First-principles data

Si: silicon with 1 B and 1 C added, in charge state +1, structure 4c7b35 by PBEsol => energy from the start -0.40 eV